crystal, symmetry, case, method, remark, result, experiment
titania(B), C2/m, -, DFT-r2SCAN, doubtful: it includes the strain energy of another functional's geometry, relative total energy (Pbcn phase taken as zero) -2.12 meV/atom, -
orthorhombic TiNbVN3, Imm2, -, MACE-MPA-0 (machine-learned potential), -, volume 9.7 Å^3/atom, -
monoclinic Sc2YAlN4, Cm, on the lattice of Sc2InAlN4, DFT-PBE, -, calculated band gap 0.25 eV, -
CoNiCu, Cm, -2% uniaxial strain along [010], DFT-PBEsol, -, net magnetic moment μ 0.71 μB per atom, -
rock-salt PbTe, Fm-3m, -, HSE03, -, calculated min. direct gap 0.950 eV, "smallest direct gap = 0.32 eV (rocksalt, 300 K, direct)"
rhombohedral strontium stannate, R-3, -3% uniaxial strain along [0001], LAK, -, strain energy 6.355 meV/atom; axial stress under uniaxial loading (tensile positive) -4.162 GPa, -
hcp zinc, -, -, revTPSS, doubtful: it relaxed to a cell whose proportions differ from the given one's by over 8%, average DOS within approximately ±0.2 eV of the Fermi level 0.214 states/eV per atom; Fermi velocity averaged over the Fermi surface 11.97 10⁵ m/s, -
rhombohedral ordered In0.5Ga0.5S0.5Se0.5, R3m, +3% uniaxial strain along [11-20], HSE06@PBE, -, calculated min. direct gap 1.252 eV, -
hexagonal ordered PdSe0.5Te0.5, P-6m2, -2% biaxial strain in the (0001) plane, DFT-r2SCAN, -, average DOS within approximately ±0.2 eV of the Fermi level 0.521 states/eV per atom, -
monoclinic ordered In0.25Ga0.25Al0.5N, Pm, -, DFT-PBEsol, -, formation energy from the elements -0.82 eV per atom, -
LiCuS, P63/mmc, +1% biaxial strain in the (0001) plane, DFT-PBE, -, lattice strain perpendicular to the (0001) planes -0.905 %, -
hexagonal NiCu, P-6m2, -, DFT-PBE, doubtful, average DOS within approximately ±0.2 eV of the Fermi level 0.887 states/eV per atom, -
orthorhombic SrMnTiSe4, Imma, -3% biaxial strain in the (001) plane, DFT-PBEsol, -, average DOS within approximately ±0.4 eV of the Fermi level 0.260 states/eV per atom; electron spin polarization in an energy window around E_F 40.75 %; largest on-site spin moment 4.057 μ_B; strain energy 10.94 meV/atom; mean in-plane stress (negative in compression) -2.364 GPa, -
rhombohedral La2VFe16, R3m, -, DFT-PBE, -, largest on-site spin moment 2.460 μ_B, -
trigonal TiSi2C3, P3m1, -, PET-MAD-S 1.6 (machine-learned potential), -, formation energy from the elements -0.26 eV per atom, -
AuCu3-type LuPd3, -, -, PET-MAD-S 1.6 (machine-learned potential), -, compression modulus 126 GPa, -
hexagonal HfZr5N6, P-6m2, +1.5% shear strain between [0001] and [1-100], PET-OMat-S (machine-learned potential), -, strain energy 0.944 meV/atom; τ_shear 1.655 GPa, -
tetragonal HfSn3S8, P-4m2, -, SevenNet-0 (machine-learned potential), -, volume 23.3 Å^3/atom, -
rhombohedral LaIr3, R-3m, +2% uniaxial strain along [1-100], DFT-r2SCAN, "doubtful: the cells may differ in a second way, such as a distortion that only some of them made, so their differences needn't come from the stated change", average DOS within approximately ±0.4 eV of the Fermi level 0.823 states/eV per atom; strain energy 2.047 meV/atom; axial stress under uniaxial loading (tensile positive) 2.996 GPa, -
germanium monoselenide, -, "atomically thin sheet, +1.5% biaxial strain in its plane", DFT (LDA), -, CBM depth below vacuum 4.63 eV, -
monoclinic Mg2TiB6, C2/m, on the lattice of Mg2MnB6, DFT-PBE, -, average DOS within approximately ±0.2 eV of the Fermi level 0.230 states/eV per atom, -
orthorhombic Tm3CoGe3, Cmcm, -, DFT-PBE, -, formation energy from the elements -0.70 eV per atom, -
trigonal ScInGa2O6, P-3m1, -1% biaxial strain in the (10-10) plane, DFT-PBE, -, strain energy 1.839 meV/atom; mean in-plane stress (negative in compression) -2.627 GPa, -
orthorhombic BaHfTi2O7, Imma, -, DFT-r2SCAN, -, CBM effective mass 0.96 mₑ, -
ZrSeTe, P3m1, -, LDA (VWN), -, average DOS within approximately ±0.2 eV of the Fermi level 0.270 states/eV per atom; Fermi velocity averaged over the Fermi surface 4.247 10⁵ m/s, -
orthorhombic CaCuOS, Pmmm, -, DFT-PBE, -, volume 16.8 Å^3/atom, -
rhombohedral LiInCl4, R-3m, at 4 GPa, GLLB-SC, -, calculated band gap 4.20 eV, -
rhombohedral Cs2SnBr3I3, R3m, -, DFT-r2SCAN, -, CBM effective mass 0.32 mₑ, -
CuAu-ordered In0.5Ga0.5Sb, P-4m2, -, PET-OMat-S (machine-learned potential), -, volume 33.2 Å^3/atom, -
Ti6AlBSb, P-6, -, DFT (LDA), -, average DOS within approximately ±0.2 eV of the Fermi level 0.680 states/eV per atom, -
hexagonal silver(I) oxide, P-3m1, -, DFT-r2SCAN, -, average DOS within approximately ±0.2 eV of the Fermi level 0.593 states/eV per atom; Fermi velocity averaged over the Fermi surface 3.822 10⁵ m/s, -
orthorhombic TiGeO4, Cmmm, -2% biaxial strain in the (100) plane, DFT-PBE, -, static dielectric constant 239.2, -